First-principles data

RPBE//r2SCAN+rVV10 gives the reaction CH3* + H* → CH4(g) (recombinative desorption) at two top atoms that face each other across a trough (Ga-CH3 and P-H) on otherwise clean GaP(110) (1.25 nm² cell) (remark: not checked against measurements) a reaction energy (to the separated products) of -0.78 eV, a reaction energy (to the adsorbed products, before desorption) of -0.63 eV and a desorption energy of the gaseous product of -0.15 eV.
r2SCAN+rVV10 predicts that the reaction O-H* + Fe(acac)3 → O-Fe(acac)2* + Hacac (first ligand exchange) on α-cristobalite SiO2(101) surface with a single-silanol density of 4.9 nm⁻² (1.63 nm² cell) (remark: not checked against measurements) has an adsorption energy before reaction (negative if bound) of -1.39 eV, a reaction energy (from the separated reactants to the separated products) of -0.53 eV, a reaction energy (from the separated reactants to the separated products, at the best site found) of -0.81 eV, a reaction energy (from the separated reactants to the adsorbed products, before desorption) of -1.26 eV and a desorption energy of the gaseous product of 0.73 eV.
PBEsol on rescaled r2SCAN geometries predicts that the point defect B_i in Mo3Si in Pm-3n, no. 223 (most stable site, B taken from α-rhombohedral B) (remark: not checked against measurements) has a solution energy (without zero-point energy) of 3.40 eV.
RPBE//r2SCAN+rVV10 gives the reaction GeH4(g) + NH2* → NH(GeH3)* + H2(g) (exchange with a surface group; the two bonds swap partners) at a surface In atom on H/InN(0001), with the reaction site excluded from the H coverage (H on three top atoms in four, a neighbouring In bears H, 1.30 nm² cell) (remark: not checked against measurements; a lower path may exist; the saddle may be that of another motion; the surface rearranged as it relaxed) an activation barrier (from an intermediate) of 1.26 eV, a transition-state energy (relative to the separated reactants) of 0.98 eV and a reverse barrier (from an intermediate) of 0.96 eV.
DFT-HSE06 predicts that the point defect Ta_Al in ordered In0.5Al0.5P in P-4m2, no. 115 has a highest stable charge of 2 e.
HISS + transition-state theory with a kT/h prefactor gives a Si dangling bond (backed by three Si, a centre of the Pb family) near the interface of SiO2 on a Si(001) substrate (0.9 Å into the Si from interface 1, total charge -1, reaction: Si-H + H in a bond of the channel → bare Si + H2) (remark: one path at one site in one model; the bonds that change differ from those named; the same calculation in HSE06 missed its lab check) a log10 of the zero-point-corrected reverse rate per second (at 125 °C) of 5.4 and a log10 of the zero-point-corrected reverse rate per second (at 400 °C) of 8.7.
r2SCAN+rVV10 predicts that monolayer In2SSe2 in the α-In2Se3 structure with atomic sequence Se–In–S–In–Se from bottom to top (uniform polarization reversal at fixed lattice, starting with the fourfold metal below and sixfold above, s is the path length over all atoms) (remark: not checked against measurements) has a height of the middle anion above the metals' mean at s = 0.3 Å of 0.39 Å, a height of the middle anion above the metals' mean at s = 0.6 Å of 0.37 Å, a height of the middle anion above the metals' mean at s = 0.9 Å of 0.34 Å, a height of the middle anion above the metals' mean at s = 1.21 Å of 0.28 Å, a height of the middle anion above the metals' mean at s = 1.52 Å of 0.22 Å and a height of the middle anion above the metals' mean at s = 1.86 Å of 0.15 Å.
DFT-PBEsol predicts that the band of the wag of CH2 bonded to two C (2 modes per cell) at the reacting site after the step Ru(EtCp)2 → C14H17Ru* + H* (Ru(EtCp)2 dissociates at a C-H bond of an ethyl's CH3) on Ir(111) with no preadsorbed species (1.0 nm² cell) (remark: such values missed their lab check in r2SCAN+rVV10; the product may have lower forms) has a harmonic wavenumber (intensity-weighted mean) of 1262 cm-1.
harmonic transition-state theory on optB88-vdW//rev-vdW-DF2 predicts that the CHCOH* → CCOH* + H* step on a η2-CuAl(001) slab with Al/Cu termination, Miller indices referred to axes b < c < a (remark: the same calculation in rev-vdW-DF2 missed its lab check on barriers) has a log10 of the forward rate constant in s⁻¹ (200 °C) of -3.3, a log10 of the forward rate constant in s⁻¹ (300 °C) of -0.5, a log10 of the forward rate constant in s⁻¹ (400 °C) of 1.5, a log10 of the backward rate constant in s⁻¹ (300 °C, per site at unit coverages) of 3.2 and a log10 of the reaction probability per collision from the gas (300 °C) of 0.0.
DFT-r2SCAN gives an In atom (bonded to 5 O; to 6 O without the defect; 2.38 Å from the defect) at an O vacancy (charge +2; the missing O was bonded to 4 In; nearest metals In at 2.4 Å, In at 2.4 Å, In at 2.7 Å, In at 2.9 Å and Zn at 3.6 Å) in amorphous In-Zn mixed oxide with a molar In-to-Zn ratio of 2:1 (remark: such values missed their lab check, which had only other elements; a learned potential made the glass) a quadrupole coupling C_Q of ¹¹⁵In of 314 MHz and a field-gradient asymmetry η of 0.08.
DFT-HSE06 gives a Ga atom (bonded to 2 O at 1.85 to 1.88 Å and 2 As at 2.43 to 2.44 Å; 1.9 Å from the defect's centre; 1.0 Å into the In0.5Ga0.5As from the interface) at an O vacancy (charge 0; at the interface) in a stack of Al2O3/cation-terminated In0.5Ga0.5As(001) (remark: one small model of the interface; the alloy is an ordered stand-in; includes a wider rearrangement of the stack; its carriers may lie in a trap of the stack's own; atoms move off their sites) an intrinsic-atomic-orbital (IAO) charge of Ga (ground state) of 0.60 e.
DFT-HSE06 predicts that O_i near the interfaces of the HfO2/SiO2/Si(110) stack (0.9 Å into the amorphous SiO2 from interface 3, the second interface of SiO2 with HfO2, bonded to 1 Hf + 1 O + 1 Si at charge 0, bonded to 1 Hf + 1 Si at charge -2, Fermi level at the VBM of Si, against O2 molecules) (remark: one site in one model; includes a wider rearrangement of the stack; not converged with the cell's size; not checked against measurements) has a formation energy (charge -2) of 1.23 eV.
HISS gives Mg on Hf's site near the interface of monoclinic HfO2(001) on amorphous SiO2 (1.2 Å into the monoclinic HfO2 from interface 2, at a site bonded to 7 O) (remark: one site in one model; involves a charge at which the stack's own anions bond to each other; the same calculation in HSE06 missed its lab check) a transition level above valence band of monoclinic HfO2 (+2/0) of 1.92 eV and a transition level above valence band of monoclinic HfO2 (0/-1) of 2.27 eV.
DD-r2SCAN gives the Hf_In-V_O associate in bixbyite In2O3 in Ia-3, no. 206 (on the In site with 6 O neighbours at a mean 2.19 Å, net spin 0 μB at charge +3 and 1 μB at charge +2) (remark: the pair isn't bound at some charges) a transition level above valence band (+3/+2) of 2.83 eV and a transition level below conduction band (+3/+2) of 0.69 eV.
rev-vdW-DF2 gives an ordered monolayer of the carboxylic acid C13H26O2 (R-COOH → RCOO* + H*, R = dodecyl, H* on a surface anion) on bare rutile GeO2(110) (2.8 molecules per nm², 1 per cell) (remark: this kind of calculation missed its lab check; sensitive to the slab's thickness) a monolayer thickness (from the uncoated surface's top atom to the molecules', not counting H) of 9.8 Å.
RPBE predicts that grain-boundary Ru in fcc Cu (Σ13 symmetric tilt, plane (320), axis [001]) (1.45 solute atoms per nm²) (remark: the same calculation in r2SCAN missed its lab check) has a segregation energy from its most stable site in bulk Cu (negative if bound) (most stable site) of -0.04 eV.